First-principles data

When C_O in HfO2 (hafnium(IV) oxide) (space group Pca21) (charge +1, spin 1/2, on the O site with 4 Hf at a mean 2.18 Å, about C1 symmetry, nucleus: O with 3 Hf at 2.04 to 2.22 Å, 2.56 Å from the atom with the most spin) is calculated with r2SCAN on HSE06 geometries (remark: the electron may be partly the host's own; in a test radical the isotropic part was over 25% off the all-electron value), the isotropic ¹⁷O hyperfine constant A_iso is -23.3 MHz and the ¹⁷O axial hyperfine parameter b with A∥ = a + 2b is -6.89 MHz.
We ran hybrid DFT (HSE06) on Ge_Si–O_i in alpha-quartz silicon(IV) oxide (charge +1, spin 1/2, about C1 symmetry, nucleus: O with 1 O at 1.31 Å and 1 Ge at 1.93 Å, part of the defect and with the most spin) and found that its isotropic ¹⁷O hyperfine constant A_iso is -47.7 MHz, its ¹⁷O axial hyperfine parameter b with A∥ = a + 2b is -90.4 MHz, its local spin population from Voronoi analysis is 0.505 electrons, its Ns↑ − Ns↓ in the atom's PAW sphere is 0.009 electrons and its local p-channel spin population (PAW-sphere projection) is 0.424 electrons.
When interstitial Fe in alpha-Al2O3 (space group R-3c) (charge -1, spin 1/2, about C1 symmetry, nucleus: O with 3 Al at 1.73 to 1.87 Å, 2.77 Å from the atom with the most spin) is calculated with DD-PBE0 on HSE06 geometries (remark: this charge is never the stable one), the isotropic ¹⁷O hyperfine constant A_iso is 73.5 MHz, the ¹⁷O axial hyperfine parameter b with A∥ = a + 2b is 4.75 MHz and the local spin population from Voronoi analysis is -0.046 electrons.
We ran hybrid DFT (HSE06) on Li_Zn–V_Zn in zincite (zinc monoxide) (charge -2, spin 1/2, about C1 symmetry, nucleus: O with 4 Zn at 1.97 to 1.99 Å, 3.01 Å from the atom with the most spin) and found that its isotropic ¹⁷O hyperfine constant A_iso is -3.69 MHz, its ¹⁷O axial hyperfine parameter b with A∥ = a + 2b is -3.81 MHz, its ¹⁷O quadrupole coupling constant is 0.23 MHz, its EFG asymmetry parameter η is 0.79, its local spin population from Voronoi analysis is 0.019 electrons and its Ns↑ − Ns↓ in the atom's PAW sphere is 0.001 electrons.
When P on O's site in InGaZnO4 (space group P2/m) (Ga and Zn ordered in rows, charge +2, spin 1/2, on the O site with 2 Ga and 2 Zn at a mean 2.03 Å, about C1 symmetry, nucleus: O with 1 P at 1.61 Å and 1 In at 2.20 Å, 1.61 Å from the atom with the most spin) is calculated with DD-PBE0 on HSE06 geometries (remark: this charge is never the stable one), the isotropic ¹⁷O hyperfine constant A_iso is -22.3 MHz, the ¹⁷O axial hyperfine parameter b with A∥ = a + 2b is -19.4 MHz and the local spin population from Voronoi analysis is 0.110 electrons.
We ran r2SCAN on HSE06 geometries on Zn on Ga's site in beta-Ga2O3 (space group C2/m) (charge 0, spin 1/2, on the Ga site with 4 O at a mean 1.84 Å, about Cs symmetry, nucleus: O with 1 Zn at 2.02 Å and 2 Ga at 2.04 to 2.05 Å, with the most spin) (remark: in a test radical the isotropic part was over 25% off the all-electron value) and found that its isotropic ¹⁷O hyperfine constant A_iso is -93.7 MHz and its ¹⁷O axial hyperfine parameter b with A∥ = a + 2b is -112 MHz.
When V_In–H_i in bixbyite diindium trioxide (space group Ia-3) (charge -1, spin 1/2, on the In site with 6 O at a mean 2.19 Å, about C1 symmetry, nucleus: O with 1 H at 2.05 Å and 3 In at 2.14 to 2.15 Å, 2.98 Å from the atom with the most spin) is calculated with PBEsol on HSE06 geometries (remark: this charge is never the stable one), the isotropic ¹⁷O hyperfine constant A_iso is -3.32 MHz, the ¹⁷O axial hyperfine parameter b with A∥ = a + 2b is -9.46 MHz, the ¹⁷O quadrupole coupling constant is 2.45 MHz and the local spin population from Voronoi analysis is 0.060 electrons.
We ran hybrid DFT (HSE06) on a vacancy of Hf in HfSiO4 (space group I41/amd) (charge +1, spin 1/2, about C1 symmetry, nucleus: O with 1 Si at 1.60 Å and 2 Hf at 2.14 to 2.29 Å, 2.76 Å from the atom with the most spin) (remark: the state is in doubt) and found that its isotropic ¹⁷O hyperfine constant A_iso is -1.70 MHz, its ¹⁷O axial hyperfine parameter b with A∥ = a + 2b is -4.71 MHz, its ¹⁷O quadrupole coupling constant is -2.88 MHz, its EFG asymmetry parameter η is 0.81, its local spin population from Voronoi analysis is 0.024 electrons and its local p-channel spin population (PAW-sphere projection) is 0.022 electrons.